DFT results

Formula, Case, Method, Remark, κ_ph at T = 200 K [W/m·K], κ_ph at T = 400 K [W/m·K], κ_ph at T = 600 K [W/m·K]
rock-salt magnesia, "substitutional B on the O site (B_O), defect conc. 1E20/cm³, zero charge, 3 unpaired e⁻", r²SCAN + T-matrix and Boltzmann transport, this method missed its lab check; leaves out scattering by the defect's spin or reorientation, 71.0, 34.1, 22.0
monoclinic gallia, "substitutional Ni on the Ga site (Ni_Ga), 1×10²⁰ defects per cm³ on octahedral gallium sites, each of charge +1, ignoring scattering by free electrons and holes, mean over crystal directions", r²SCAN + T-matrix and Boltzmann transport, this method missed its lab check on dopants that give free carriers; the defect's scattering is probably a little low; the change in the bonds probably reaches beyond the atoms calculated, 28.6, 12.8, 8.33